Y₂Pt₅Cu₅ (#47), neutral Pt_Y (6-fold site), 24-atom host supercell by HSE06 hybrid DFT => density of states within about 0.4 eV of the Fermi level 0.321 states/eV per atom
TaNbSn4 (I4/mcm), neutral Nb-on-Sn antisite, 24-atom cell by HSE06 hybrid DFT => density of states within about 0.4 eV of the Fermi level 0.443 states/eV per atom
HfRh₂Ga (#123), neutral Nᵢ, 32-atom host supercell by vdW-DF-cx => density of states within about 0.4 eV of the Fermi level 0.414 states/eV per atom
MgNi2In4 (R-3m), Zn substituting for Ni, 1 in 8 by DFT (PBEsol) => density of states within about 0.4 eV of the Fermi level 0.450 states/eV per atom
U₃Fe₂NiAl₃ (#189), Zn_Al, 1 out of 9 by r2SCAN meta-GGA (remark: doubtful) => density of states within about 0.4 eV of the Fermi level 1.138 states/eV per atom, spin polarisation near the Fermi level 47.82 %, net spin moment of the cell 12.4 μB, largest spin moment on one atom 2.101 μB
Y₂CuSe (#166), La_Y, 1 out of 14 by r2SCAN meta-GGA => density of states within about 0.4 eV of the Fermi level 0.709 states/eV per atom
FeTeSe (#10), Cl_Se, 1 out of 8 by r2SCAN meta-GGA => density of states within about 0.4 eV of the Fermi level 0.283 states/eV per atom, spin polarisation near the Fermi level -2.17 %, net spin moment of the cell 0.993 μB, largest spin moment on one atom 0.471 μB
Ta₂NbWC₃ (#160), neutral W_Ta (3-fold site), 28-atom host supercell by r2SCAN+SOC => density of states within about 0.4 eV of the Fermi level 0.359 states/eV per atom
Y₂HfN₃ (#164), Ta_Hf, 1 out of 4 by r2SCAN meta-GGA => density of states within about 0.4 eV of the Fermi level 0.216 states/eV per atom
ZrTi2V3C6 (C2/m) by DFT-LDA => density of states within about 0.4 eV of the Fermi level 0.411 states/eV per atom
La2Pt2Ge3 (P21/m), K substituting for La (9-fold site), 1 in 8 by HSE12s => density of states within about 0.4 eV of the Fermi level 0.296 states/eV per atom
ZrRhCuSi₂ (#119), Zn_Cu, 1 out of 5 by DFT-LDA => density of states within about 0.4 eV of the Fermi level 0.425 states/eV per atom
Ta₅WSn₂ (#115) by DFT (PBEsol) => density of states within about 0.4 eV of the Fermi level 0.873 states/eV per atom, energy of mixing from W3Sn and Ta3Sn in the Pm-3n structure -38.70 meV/atom
Yb2Ni12As7 (P-6), Co substituting for Ni (9-fold site), 8.33% Co by HSEsol => density of states within about 0.4 eV of the Fermi level 0.402 states/eV per atom
CaPt₂AlGe (#129), Pb_Al, Pb doping level: 10% by r2SCAN+SOC => density of states within about 0.4 eV of the Fermi level 0.502 states/eV per atom
Zr₄Co₇Ge₆ (#229) by v2-sregTM => density of states within about 0.4 eV of the Fermi level 0.571 states/eV per atom
NiAs-type scandium monotelluride, W_Sc, W doping level: 12.5% by DFT (PBEsol) => density of states within about 0.4 eV of the Fermi level 0.673 states/eV per atom
RuPdSi₄ (#166) by WC => density of states within about 0.4 eV of the Fermi level 0.372 states/eV per atom
Au₃In₄Sb₂ (#156) by HSE06 hybrid DFT (remark: doubtful) => density of states within about 0.4 eV of the Fermi level 0.288 states/eV per atom
TiIrGe (P-62c), Sb substituting for Ge, 1 in 12 by r2SCAN+SOC => density of states within about 0.4 eV of the Fermi level 0.365 states/eV per atom
HfZr2S2Te4 (Cm) by HSE06+D3(BJ) => density of states within about 0.4 eV of the Fermi level 0.144 states/eV per atom
Ta₂Mn₃Au (#194) by AM05 => density of states within about 0.4 eV of the Fermi level 1.029 states/eV per atom
Sn₄S₆SeTe (#156), Al_Sn (site 4 of 4), 1 out of 16 by r2SCAN+D3(BJ)-ATM => density of states within about 0.4 eV of the Fermi level 0.221 states/eV per atom
CoNiCu₃Al₅ (#99), neutral Al_Co, 40-atom host supercell by r2SCAN+rVV10 => density of states within about 0.4 eV of the Fermi level 0.207 states/eV per atom, spin polarisation near the Fermi level -5.86 %, net spin moment of the cell 1.494 μB, largest spin moment on one atom 0.859 μB